Calculated properties

compound & symmetry & method & remark & result \\
\hline
cubic NbAl7 & Fm-3m & rSCAN & - & density of states within about 0.2 eV of the Fermi level 0.553 states/eV per atom \\
Co4PtNi & P6/mmm & DFT-LDA & doubtful: it includes the strain energy of another functional's geometry & formation energy 0.09 eV per atom \\